Calculated properties

A-La2O3, vanadium atom occupying a La lattice site, total magnetic moment 2 μB for q = 0 and 3 μB for q = -1; HSE06; transition level above valence band (0/-1) 4.27 eV; transition level below conduction band (0/-1) 0.97 eV
wurtzite BeO (P6_3mc), Bi atom occupying a Be lattice site; HSE06 (remark: spin-orbit coupling matters here, and is left out; a charge may not be stable; the host's gap may be too narrow); transition level above valence band (-1/-2) 7.61 eV; transition level below conduction band (-1/-2) 1.96 eV; transition level above valence band (-2/-3) 7.83 eV; transition level below conduction band (-2/-3) 1.73 eV
MgZn7Se8 (F-43m), Cu on Mg's site, an ordered alloy; r2SCAN with HSE06 band edges + a polaron self-interaction correction (remark: less sure for a partly filled d or f shell; the host's gap may be too narrow; this method missed its lab check); transition level above valence band (0/-1) 1.28 eV; transition level below conduction band (0/-1) 1.22 eV
monoclinic Ga2O3, Mo atom occupying a Ga lattice site, Ga site, CN = 6 (O), d_avg = 2.00 Å, M = 2 μB (q = +1), 3 μB (q = 0); r2SCAN (remark: this method missed its lab check); transition level above valence band (+1/0) 2.38 eV; transition level below conduction band (+1/0) 0.64 eV
baddeleyite-type HfO2, interstitial Fe, total magnetic moment 4 μB for q = +2 and 3 μB for q = +1; HSE06; transition level above valence band (+2/+1) 3.46 eV; transition level below conduction band (+2/+1) 2.26 eV
InAl7N8 (Cm), Sr atom occupying an Al lattice site, ordered compound, not a random alloy, Wyckoff site 2a, 4 × N at d_avg = 1.91 Å; HSE06 (remark: the host's gap may be too narrow; not checked against measurements); transition level above valence band (+1/0) 0.50 eV; transition level below conduction band (+1/0) 4.04 eV; transition level above valence band (0/-1) 1.09 eV; transition level below conduction band (0/-1) 3.45 eV
Si-I, complex formed by substitutional As and substitutional Pt, energetically preferred configuration in each charge state; r2SCAN; transition level above valence band (+1/0) 0.42 eV; pressure coefficient of the transition level's height above the valence band (+1/0) 1 meV/GPa; pressure coefficient of the transition level's depth below the conduction band (+1/0) -19 meV/GPa
sellaite (MgF2), Ir atom occupying a Mg lattice site; DD-RSH-CAM (remark: spin-orbit coupling matters here, and is left out; less sure for a partly filled d or f shell; the host's gap may be too wide); transition level above valence band (-3/-4) 13.56 eV; transition level below conduction band (-3/-4) 0.65 eV
Ge4SeS3 (P-1), Cu atom occupying a Ge lattice site, ordered alloy, Wyckoff 2i, site coordination 2 S + 1 Se, d_avg = 2.48 Å; DD-RSH-CAM (remark: less sure for a partly filled d or f shell; this method missed its lab check); transition level above valence band (0/-1) 0.32 eV; transition level below conduction band (0/-1) 1.26 eV
4H-SiC, complex formed by antisite C on the Si sublattice and a Cl atom occupying a C lattice site, hk configuration, C(h) and Si(k) sites, total magnetic moment 0 μ_B for q = +1 and 1 μ_B for q = 0; HSE06 (remark: depends on the cell's size); transition level above valence band (+1/0) 2.64 eV; transition level below conduction band (+1/0) 0.50 eV
Si2CN4 (Aea2), Pb atom occupying a C lattice site; DD-RSH-CAM (remark: spin-orbit coupling matters here, and is left out; a charge may not be stable; the carriers may be the host's own); transition level above valence band (-2/-3) 6.79 eV; transition level below conduction band (-2/-3) 0.67 eV
alpha-Al2O3 (R-3c), Mg on Al's site next to interstitial H, net spin 1 μB at charge -1 and 0 μB at charge -2, in a metastable form at charge -1; r2SCAN (remark: one charge is never the lowest (negative U); the pair isn't bound at some charges; this method missed its lab check); transition level above valence band (-1/-2) 4.53 eV; transition level below conduction band (-1/-2) 2.62 eV
CaF2 (Fm-3m), Br atom occupying a F lattice site; HSE06 (remark: the host's gap may be too narrow); transition level above valence band (+2/0) 2.29 eV; transition level below conduction band (+2/0) 7.15 eV
B-Nb2O5 (C2/c), Sc atom occupying a Nb lattice site; HSE06 (remark: less sure for a partly filled d or f shell; the host's gap is unsure); transition level above valence band (0/-2) 1.25 eV; transition level below conduction band (0/-2) 2.83 eV
wurtzite GaN (P63mc), In on Ga's site next to a vacancy of Ga, net spin 2 μB at charge -1 and 1 μB at charge -2, in a metastable form at charge -2; DD-r2SCAN; transition level above valence band (-1/-2) 2.16 eV; transition level below conduction band (-1/-2) 1.53 eV
InGaZnO4 (P2/m), N on O's site next to Sn on In's site, with its cations ordered, on the In site with 6 O neighbours at a mean 2.19 Å and the O site with 1 Ga + 3 In neighbours at a mean 2.15 Å, net spin 1 μB at charge +1 and 0 μB at charge 0; HISS (remark: the pair isn't bound at some charges; this method missed its lab check); transition level above valence band (+1/0) 1.57 eV; transition level below conduction band (+1/0) 2.48 eV